Calculated properties

r2SCAN gives vacancy-assisted Pt migration in orthorhombic titanium monosilicide (No. 62) (substituting for Si, with an Si vacancy partner, cell setting b < c < a, rich conditions bounded by the elemental phases or by spontaneous vacancy formation, other compounds neglected) (remark: this method missed its lab check; an upper bound; diffusion in real samples may be far faster) an activation energy of diffusion with equilibrium vacancies, Ti-rich of 4.12 eV and an activation energy of diffusion with equilibrium vacancies, Si-rich of 5.73 eV.
r2SCAN gives vacancy-assisted Ca migration in cubic titanium nitride (No. 225) (substitutional on the Ti site, paired with a Ti vacancy, chemical potentials limited by the elemental phases or spontaneous vacancy formation, competing compounds neglected) (remark: this method missed its lab check; diffusion in real samples may be far faster) an activation energy of diffusion with equilibrium vacancies, Ti-rich of 5.89 eV and an activation energy of diffusion with equilibrium vacancies, N-rich of 3.68 eV.
PBEsol on r2SCAN geometries predicts that Hf migration by the vacancy mechanism in Ti3SiC2 (P63/mmc) (on Si's site, paired with a vacancy of Si) (remark: the same calculation in r2SCAN missed its lab check; diffusion in real samples may be far faster) has an E_a for diffusion, equilibrium c_v, vs. bulk Si of 3.53 eV.
PBEsol on r2SCAN geometries gives Cr migration by the vacancy mechanism in W2C (P-31m) (on W's site, paired with a vacancy of W, rich limits set by the pure elements or spontaneous vacancies, ignoring other compounds) (remark: the same calculation in r2SCAN missed its lab check; diffusion in real samples may be far faster) an activation energy of diffusion with equilibrium vacancies, W-rich of 4.21 eV and an activation energy of diffusion with equilibrium vacancies, C-rich of 4.10 eV.
r2SCAN gives Os migration by the vacancy mechanism in Pd2Si (P-62m) (on Pd's site, paired with a vacancy of Pd, rich limits set by the pure elements or spontaneous vacancies, ignoring other compounds) (remark: this method missed its lab check; diffusion in real samples may be far faster) an activation energy of diffusion with equilibrium vacancies, Pd-rich of 2.94 eV and an activation energy of diffusion with equilibrium vacancies, Si-rich of 1.90 eV.
optB86b-vdW on r2SCAN geometries predicts that La migration by the vacancy mechanism in Ta2N (P-31m) (on Ta's site, paired with a vacancy of Ta, rich limits set by the pure elements or spontaneous vacancies, ignoring other compounds) (remark: the same calculation in r2SCAN missed its lab check; diffusion in real samples may be far faster) has an activation energy of diffusion with equilibrium vacancies, Ta-rich of 5.92 eV and an activation energy of diffusion with equilibrium vacancies, N-rich of 4.37 eV.
optB86b-vdW on r2SCAN geometries gives vacancy-assisted Be migration in cubic tantalum (No. 229) (Ta-site substitutional–vacancy pair, vacancy also on the Ta site) (remark: the same calculation in r2SCAN missed its lab check on differences between solutes) an activation energy of diffusion with equilibrium vacancies of 3.61 eV and an activation energy of diffusion at a fixed vacancy concentration of 0.43 eV.
optB86b-vdW on r2SCAN geometries gives vacancy-assisted Si migration in orthorhombic dimolybdenum carbide (No. 60) (Mo-site substitution plus Mo vacancy, a < c < b cell convention, element-rich limits at the elemental phases or spontaneous vacancy onset, ignoring other compounds) (remark: the same calculation in r2SCAN missed its lab check; diffusion in real samples may be far faster) an activation energy of diffusion with equilibrium vacancies, Mo-rich of 5.01 eV and an activation energy of diffusion with equilibrium vacancies, C-rich of 4.73 eV.
optB86b-vdW on r2SCAN geometries gives vacancy-assisted Ge migration in hexagonal tantalum nitride (No. 187) (substitutional on the N site, paired with a N vacancy, chemical potentials limited by the elemental phases or spontaneous vacancy formation, competing compounds neglected) (remark: the same calculation in r2SCAN missed its lab check; may not be converged with the cell's size; diffusion in real samples may be far faster) an activation energy of diffusion with equilibrium vacancies, Ta-rich of 6.19 eV and an activation energy of diffusion with equilibrium vacancies, N-rich of 8.85 eV.
RPBE on r2SCAN geometries predicts that vacancy-assisted Hf migration in hexagonal vanadium nitride (No. 187) (substitutional on the V site, paired with a V vacancy, chemical potentials limited by the elemental phases or spontaneous vacancy formation, competing compounds neglected) (remark: the same calculation in r2SCAN missed its lab check; a structure wasn't relaxed in its final electronic state; diffusion in real samples may be far faster) has an activation energy of diffusion with equilibrium vacancies, V-rich of 5.89 eV and an activation energy of diffusion with equilibrium vacancies, N-rich of 3.94 eV.
r2SCAN predicts that Re migration by the vacancy mechanism in ScAl (Pm-3m) (starting from Re on Sc's site and a vacancy of Sc, whose lowest pair has Re moved to Al's site, rich limits set by the pure elements or spontaneous vacancies, ignoring other compounds) (remark: this method missed its lab check; diffusion in real samples may be far faster) has an activation energy of diffusion with equilibrium vacancies, Sc-rich of 2.47 eV and an activation energy of diffusion with equilibrium vacancies, Al-rich of 1.48 eV.
PBEsol on r2SCAN geometries gives vacancy-assisted Au migration in hexagonal vanadium aluminum carbide (No. 194) (Al-site substitutional–vacancy pair, vacancy also on the Al site) (remark: the same calculation in r2SCAN missed its lab check; diffusion in real samples may be far faster) an E_a for diffusion, equilibrium c_v, vs. bulk Al of 3.71 eV.
RPBE on r2SCAN geometries predicts that vacancy-assisted La migration in cubic ruthenium aluminide (No. 221) (substitutional on the Al site, paired with an Al vacancy, chemical potentials limited by the elemental phases or spontaneous vacancy formation, competing compounds neglected) (remark: the same calculation in r2SCAN missed its lab check; a structure wasn't relaxed in its final electronic state; an upper bound; the vacancy wasn't relaxed in its final electronic state; diffusion in real samples may be far faster) has an activation energy of diffusion with equilibrium vacancies, Ru-rich of 4.79 eV and an activation energy of diffusion with equilibrium vacancies, Al-rich of 6.06 eV.
optB86b-vdW on r2SCAN geometries gives vacancy-assisted Ge migration in cubic hafnium nitride (No. 225) (substitutional on the N site, paired with a N vacancy, chemical potentials limited by the elemental phases or spontaneous vacancy formation, competing compounds neglected) (remark: the same calculation in r2SCAN missed its lab check; diffusion in real samples may be far faster) an activation energy of diffusion with equilibrium vacancies, Hf-rich of 3.41 eV and an activation energy of diffusion with equilibrium vacancies, N-rich of 5.07 eV.
RPBE on r2SCAN geometries gives vacancy-assisted Mo migration in cubic OsAl intermetallic (No. 221) (initial Mo substitution on the Os sublattice with an Os vacancy, most stable pair places Mo on an Al site, chemical-potential bounds set by the pure elements or zero vacancy formation energy, no other compounds considered) (remark: the same calculation in r2SCAN missed its lab check; an upper bound; diffusion in real samples may be far faster) an activation energy of diffusion with equilibrium vacancies, Os-rich of 3.78 eV and an activation energy of diffusion with equilibrium vacancies, Al-rich of 3.06 eV.
PBEsol on r2SCAN geometries predicts that vacancy-assisted Sb migration in cubic cobalt disilicide (No. 225) (substitutional on the Si site, paired with a Si vacancy, chemical potentials limited by the elemental phases or spontaneous vacancy formation, competing compounds neglected) (remark: the same calculation in r2SCAN missed its lab check; an upper bound; diffusion in real samples may be far faster) has an activation energy of diffusion with equilibrium vacancies, Co-rich of 3.02 eV and an activation energy of diffusion with equilibrium vacancies, Si-rich of 3.89 eV.
r2SCAN gives vacancy-assisted K migration in cubic platinum dialuminide (No. 225) (substitutional on the Al site, paired with an Al vacancy, chemical potentials limited by the elemental phases or spontaneous vacancy formation, competing compounds neglected) (remark: this method missed its lab check; diffusion in real samples may be far faster) an activation energy of diffusion with equilibrium vacancies, Pt-rich of 1.15 eV and an activation energy of diffusion with equilibrium vacancies, Al-rich of 2.60 eV.
r2SCAN gives vacancy-assisted Ni migration in cubic niobium carbide (No. 225) (substitutional on the C site, paired with a C vacancy, chemical potentials limited by the elemental phases or spontaneous vacancy formation, competing compounds neglected) (remark: this method missed its lab check; diffusion in real samples may be far faster) an activation energy of diffusion with equilibrium vacancies, Nb-rich of 2.58 eV and an activation energy of diffusion with equilibrium vacancies, C-rich of 2.64 eV.
PBEsol on r2SCAN geometries predicts that vacancy-assisted Ge migration in orthorhombic dinickel silicide (No. 62) (substitutional on the Ni site, paired with a Ni vacancy, b < a < c setting, chemical potentials limited by the elemental phases or spontaneous vacancy formation, competing compounds neglected) (remark: the same calculation in r2SCAN missed its lab check; diffusion in real samples may be far faster) has an activation energy of diffusion with equilibrium vacancies, Ni-rich of 2.15 eV and an activation energy of diffusion with equilibrium vacancies, Si-rich of 1.21 eV.
r2SCAN gives vacancy-assisted vanadium migration in tetragonal molybdenum disilicide (No. 139) (substitutional on the Mo site, paired with a Mo vacancy, chemical potentials limited by the elemental phases or spontaneous vacancy formation, competing compounds neglected) (remark: this method missed its lab check; may not be converged with the cell's size; an upper bound; diffusion in real samples may be far faster) an activation energy of diffusion with equilibrium vacancies, Mo-rich of 10.31 eV and an activation energy of diffusion with equilibrium vacancies, Si-rich of 8.90 eV.
RPBE on r2SCAN geometries gives V migration by the vacancy mechanism in Re (P63/mmc) (on Re's site, paired with a vacancy of Re) (remark: the same calculation in r2SCAN missed its lab check on differences between solutes) an activation energy of diffusion with equilibrium vacancies of 4.45 eV and an activation energy of diffusion at a fixed vacancy concentration of 1.32 eV.
PBEsol on r2SCAN geometries predicts that Cr migration by the vacancy mechanism in Os (P63/mmc) (on Os's site, paired with a vacancy of Os) (remark: the same calculation in r2SCAN missed its lab check on differences between solutes) has an activation energy of diffusion with equilibrium vacancies of 6.57 eV and an activation energy of diffusion at a fixed vacancy concentration of 3.09 eV.
optB86b-vdW on r2SCAN geometries gives vacancy-assisted Pt migration in tetragonal Ru2Al3 intermetallic (No. 139) (substitutional on the Ru site, paired with a Ru vacancy, chemical potentials limited by the elemental phases or spontaneous vacancy formation, competing compounds neglected) (remark: the same calculation in r2SCAN missed its lab check; an upper bound; diffusion in real samples may be far faster) an activation energy of diffusion with equilibrium vacancies, Ru-rich of 5.45 eV and an activation energy of diffusion with equilibrium vacancies, Al-rich of 3.78 eV.
r2SCAN gives Li migration by the vacancy mechanism in MoN (Pnma) (on Mo's site, paired with a vacancy of Mo, axes b < c < a, rich limits set by the pure elements or spontaneous vacancies, ignoring other compounds) (remark: this method missed its lab check; the perfect host can distort, which makes this less sure; a structure wasn't relaxed in its final electronic state; diffusion in real samples may be far faster) an activation energy of diffusion with equilibrium vacancies, Mo-rich of 3.41 eV and an activation energy of diffusion with equilibrium vacancies, N-rich of 2.38 eV.
RPBE on r2SCAN geometries gives vacancy-assisted Fe migration in cubic nickel disilicide (No. 225) (substitutional on the Ni site, paired with a Ni vacancy, chemical potentials limited by the elemental phases or spontaneous vacancy formation, competing compounds neglected) (remark: the same calculation in r2SCAN missed its lab check; diffusion in real samples may be far faster) an activation energy of diffusion with equilibrium vacancies, Ni-rich of 6.12 eV and an activation energy of diffusion with equilibrium vacancies, Si-rich of 5.18 eV.
RPBE on r2SCAN geometries gives vacancy-assisted Na migration in cubic tungsten (No. 223) (W-site substitutional–vacancy pair, vacancy also on the W site) (remark: the same calculation in r2SCAN missed its lab check on differences between solutes) an activation energy of diffusion with equilibrium vacancies of 5.68 eV and an activation energy of diffusion at a fixed vacancy concentration of 2.21 eV.
PBEsol on r2SCAN geometries predicts that Sc migration by the vacancy mechanism in Ti2N (P42/mnm) (on Ti's site, paired with a vacancy of Ti, rich limits set by the pure elements or spontaneous vacancies, ignoring other compounds) (remark: the same calculation in r2SCAN missed its lab check; diffusion in real samples may be far faster) has an activation energy of diffusion with equilibrium vacancies, Ti-rich of 6.38 eV and an activation energy of diffusion with equilibrium vacancies, N-rich of 4.17 eV.
PBEsol on r2SCAN geometries predicts that vacancy-assisted Ge migration in cubic zirconium carbide (No. 225) (substitutional on the C site, paired with a C vacancy, chemical potentials limited by the elemental phases or spontaneous vacancy formation, competing compounds neglected) (remark: the same calculation in r2SCAN missed its lab check; diffusion in real samples may be far faster) has an activation energy of diffusion with equilibrium vacancies, Zr-rich of 2.85 eV and an activation energy of diffusion with equilibrium vacancies, C-rich of 3.82 eV.